{"formula": "am-InGaZnO₄", "case": "O atom (bonded to 1 In, 1 Ga and 1 Zn; 2.80 Å from the defect) at an O vacancy holding one H (charge -1; as H on metal; the missing O was bonded to 3 In and 1 Zn; nearest metals Zn at 1.5 Å, Zn at 1.7 Å, Zn at 1.8 Å, Zn at 2.4 Å and Zn at 3.2 Å)", "xc": "HSE06 on r2SCAN geometries", "remark": "such values missed their lab check; a learned potential made the glass; metals trap two of the electrons, and in HSE06 such forms are almost never as stable as charge +1; includes a lasting rearrangement of the glass", "quadrupole coupling C_Q of ¹⁷O [MHz]": 4.36}
{"formula": "non-crystalline In–Ga–Zn oxide with [In]:[Ga]:[Zn] = 2:2:1", "case": "O atom (bonded to 1 In and 3 Ga; to 3 Ga without the defect; 3.69 Å from the defect) at interstitial H (charge -1; as H on metal; nearest metals Ga at 1.6 Å, In at 1.9 Å, Ga at 2.7 Å, Zn at 3.1 Å and Ga at 3.2 Å)", "xc": "DFT-r2SCAN", "remark": "such values missed their lab check; a learned potential made the glass; usually not the lowest form at this charge", "quadrupole coupling C_Q of ¹⁷O [MHz]": 2.17, "field-gradient asymmetry η": 0.69}
{"formula": "non-crystalline In–Ga–Zn oxide with [In]:[Ga]:[Zn] = 1:1:2", "case": "O atom (bonded to 2 Ga and 1 Zn at 1.85 to 1.95 Å), defect-free, quenched sample 3", "xc": "DFT-r2SCAN", "remark": "such values missed their lab check; a learned potential made the glass", "quadrupole coupling C_Q of ¹⁷O [MHz]": 3.52, "field-gradient asymmetry η": 0.78}
{"formula": "amorphous In-Zn oxide (In:Zn = 2:1)", "case": "O atom (bonded to 3 In; 1.96 Å from the defect) at an O vacancy (charge +2; the missing O was bonded to 3 In; nearest metals In at 2.2 Å, In at 2.2 Å, In at 2.8 Å, In at 3.3 Å and In at 3.6 Å)", "xc": "LAK on r2SCAN geometries", "remark": "such values missed their lab check; a learned potential made the glass; includes a lasting rearrangement of the glass", "quadrupole coupling C_Q of ¹⁷O [MHz]": 5.45}
{"formula": "amorphous InZnO_x (In/Zn = 1/5)", "case": "O atom (bonded to 4 Zn; 2.74 Å from the defect) at interstitial H (charge -1; as a hydroxyl; nearest metals Zn at 2.3 Å, Zn at 2.3 Å, Zn at 2.6 Å, Zn at 2.7 Å and Zn at 2.9 Å)", "xc": "LAK on r2SCAN geometries", "remark": "such values missed their lab check; a learned potential made the glass; it may ionize in a larger cell; metals trap two of the electrons, and in HSE06 such forms are almost never as stable as charge +1", "quadrupole coupling C_Q of ¹⁷O [MHz]": -2.28}
{"formula": "non-crystalline In–Ga–Zn oxide with [In]:[Ga]:[Zn] = 3:1:1", "case": "O atom (bonded to 2 In and 1 Ga; 3.77 Å from the defect) at an O vacancy (charge 0; the missing O was bonded to 3 In; nearest metals In at 1.9 Å, In at 1.9 Å, In at 2.0 Å, Ga at 3.5 Å and In at 3.8 Å)", "xc": "DFT-r2SCAN", "remark": "such values missed their lab check; a learned potential made the glass", "quadrupole coupling C_Q of ¹⁷O [MHz]": 5.33, "field-gradient asymmetry η": 0.60}
{"formula": "amorphous GaZnO_x (Ga/Zn = 5/1)", "case": "O atom (bonded to 1 Ga and 3 Zn; 2.69 Å from the defect) at an O vacancy (charge +2; the missing O was bonded to 3 Ga and 1 Zn; nearest metals Ga at 2.1 Å, Ga at 2.3 Å, Ga at 2.8 Å, Zn at 2.9 Å and Ga at 3.1 Å)", "xc": "DFT-r2SCAN", "remark": "such values missed their lab check; a learned potential made the glass; includes a lasting rearrangement of the glass", "quadrupole coupling C_Q of ¹⁷O [MHz]": -2.71, "field-gradient asymmetry η": 0.73}
{"formula": "amorphous In-Ga-Zn oxide (In:Ga:Zn = 1:1:4)", "case": "O atom (bonded to 1 In and 3 Zn; 3.68 Å from the defect) at an O vacancy holding one H (charge -1; as H on metal; the missing O was bonded to 2 Ga and 1 Zn; nearest metals Ga at 1.8 Å, Zn at 1.9 Å, Ga at 2.7 Å, Ga at 3.1 Å and Ga at 3.4 Å)", "xc": "LAK on r2SCAN geometries", "remark": "such values missed their lab check; a learned potential made the glass; it may ionize in a larger cell; metals trap two of the electrons, and in HSE06 such forms are almost never as stable as charge +1", "quadrupole coupling C_Q of ¹⁷O [MHz]": 3.12}
{"formula": "amorphous In-Ga-Zn oxide (In:Ga:Zn = 4:1:1)", "case": "O atom (bonded to 3 In; to 3 In and 1 Ga without the defect; 2.91 Å from the defect) at an O vacancy (charge +2; the missing O was bonded to 3 In and 1 Zn; nearest metals In at 2.3 Å, In at 2.4 Å, In at 2.4 Å, Zn at 2.7 Å and Ga at 3.6 Å)", "xc": "LAK on r2SCAN geometries", "remark": "such values missed their lab check; a learned potential made the glass; includes a lasting rearrangement of the glass", "quadrupole coupling C_Q of ¹⁷O [MHz]": 4.46}
{"formula": "non-crystalline In–Ga–Zn oxide with [In]:[Ga]:[Zn] = 2:1:1", "case": "O atom (bonded to 3 In and 1 Zn at 1.97 to 2.34 Å), defect-free, quenched sample 3", "xc": "HSE06 on r2SCAN geometries", "remark": "such values missed their lab check; a learned potential made the glass", "quadrupole coupling C_Q of ¹⁷O [MHz]": -2.21}
{"formula": "amorphous InZnO_x (In/Zn = 1/1)", "case": "O atom (bonded to 1 In and 3 Zn; 3.67 Å from the defect) at interstitial H (charge -1; as H on metal; nearest metals Zn at 1.7 Å, Zn at 1.8 Å, In at 2.2 Å, Zn at 3.3 Å and Zn at 3.3 Å)", "xc": "LAK on r2SCAN geometries", "remark": "such values missed their lab check; a learned potential made the glass; usually not the lowest form at this charge; includes a lasting rearrangement of the glass", "quadrupole coupling C_Q of ¹⁷O [MHz]": -2.04}
{"formula": "non-crystalline In–Ga–Zn oxide with [In]:[Ga]:[Zn] = 2:1:3", "case": "O atom (neighbours Ga at 1.87 Å (which has 4 O), Zn at 1.91 Å (5 O), Zn at 2.15 Å (3 O), In at 2.37 Å (5 O); 3.12 Å from the defect) at an O vacancy holding one H (charge -1; as H on metal; the missing O was bonded to 2 In, 1 Ga and 1 Zn; nearest metals In at 2.1 Å, Zn at 2.1 Å, Ga at 2.1 Å, In at 2.2 Å and Zn at 3.3 Å)", "xc": "DFT-r2SCAN", "remark": "such values missed their lab check; a learned potential made the glass; metals trap two of the electrons, and in HSE06 such forms are almost never as stable as charge +1; includes a lasting rearrangement of the glass", "quadrupole coupling C_Q of ¹⁷O [MHz]": 2.63, "field-gradient asymmetry η": 0.11}
{"formula": "non-crystalline In–Ga–Zn oxide with [In]:[Ga]:[Zn] = 3:2:1", "case": "O atom (bonded to 3 In and 1 Ga at 2.00 to 2.26 Å), defect-free, quenched sample 1", "xc": "HSE06 on r2SCAN geometries", "remark": "such values missed their lab check; a learned potential made the glass", "quadrupole coupling C_Q of ¹⁷O [MHz]": -3.16}
{"formula": "amorphous In-Ga-Zn oxide (In:Ga:Zn = 3:1:2)", "case": "O atom (bonded to 2 In and 1 Ga at 1.88 to 2.17 Å), defect-free, quenched sample 1", "xc": "HSE06 on r2SCAN geometries", "remark": "such values missed their lab check; a learned potential made the glass", "quadrupole coupling C_Q of ¹⁷O [MHz]": 5.13}
{"formula": "amorphous In-Ga-Zn oxide (In:Ga:Zn = 1:3:6)", "case": "O atom (bonded to 2 Ga and 1 Zn at 1.81 to 1.97 Å), defect-free, quenched sample 1", "xc": "LAK on r2SCAN geometries", "remark": "such values missed their lab check; a learned potential made the glass", "quadrupole coupling C_Q of ¹⁷O [MHz]": 5.35}
{"formula": "amorphous InGaO_x (In/Ga = 1/1)", "case": "O atom (bonded to 3 In and 1 Ga; 3.01 Å from the defect) at an O vacancy holding two H (charge 0; as two H on metals; the missing O was bonded to 1 In and 2 Ga; nearest metals Ga at 1.9 Å, Ga at 2.0 Å, In at 2.2 Å, In at 3.5 Å and Ga at 3.7 Å)", "xc": "DFT-r2SCAN", "remark": "such values missed their lab check; a learned potential made the glass; the sign means little, as η is near 1", "quadrupole coupling C_Q of ¹⁷O [MHz]": -1.83, "field-gradient asymmetry η": 0.90}